iridium (Fm-3m, No. 225), zinc replacing iridium at the pure edge (1/2)⟨110⟩ dislocation, 1/2⟨110⟩(111) slip system, dislocation line along ⟨112⟩, one defect every 9.4 Å along the dislocation by r2SCAN on PBEsol geometries (remark: this method missed its lab check in other metals) => defect–dislocation binding energy, positive for attraction 0.60 eV
Si (Fd-3m), Si vacancy at the 90° Shockley partial, Burgers vector 1/6⟨112⟩, line along ⟨110⟩, glide plane (111), core structure: glide set, with the double-period reconstruction, one defect per 15.4 Å of line by dielectric-dependent r2SCAN hybrid on r2SCAN geometries (remark: the same calculation in r2SCAN missed its lab check) => binding energy to the dislocation in charge state 0 (positive = attractive) 2.12 eV